DFT results

Calculations on the initial uptake of tricarbonyl(trimethylenemethane)ruthenium after the inhibitor aniline (100 Pa; a full layer wherever it stays) on bare Ru(0001) versus amorphous Si2N2O with 1.7 NH2, 3.4 OH and 3.4 NH per nm² (P_prec = 10 Pa) with transition-state theory on optB88-vdW//r²SCAN+rVV10 (no better than guessing on published processes) (remark: r2SCAN+rVV10 missed its lab check on sticking probabilities; first steps on ideal surfaces, not a film's selectivity; one patch of a glass that a learned potential made; the limits are for a further step that takes 1 s or no time; the slab has a lower form; this approach missed its lab check on selectivity; uptake on Ru(0001) may be too high) yield a lower bound on the uptake rate on Ru(0001) relative to that on Si2N2O at 150 °C, as log10 of 6.9, a lower bound on the uptake rate on Ru(0001) relative to that on Si2N2O at 250 °C, as log10 of 6.5, a lower bound on the uptake rate on Ru(0001) relative to that on Si2N2O at 350 °C, as log10 of 6.2, an upper limit of log10 of the uptake rate on Ru(0001) over that on Si2N2O at 150 °C of 10.9, an upper limit of log10 of the uptake rate on Ru(0001) over that on Si2N2O at 250 °C of 11.8 and an upper limit of log10 of the uptake rate on Ru(0001) over that on Si2N2O at 350 °C of 10.5.